Calculated properties

Compound, Symmetry, Theory, Electron density of states mass [m_e], Effective density of conduction states at 300 K [per cm³], Distance to the next conduction band [eV], Hole mass [m_e], Hole density of states mass [m_e], Effective density of valence states at 300 K [per cm³]
triclinic C₁₂H₆Cl₂N₄O₅, P1̄, r2SCAN+rVV10, 8.2, 5.9e+20, 0.01, 6.7, 7.0, 4.7e+20
monoclinic FrInS₂O₈, C2/m, DFT-r2SCAN, 0.67, 1.4e+19, 1.90, 5.7, 6.7, 4.3e+20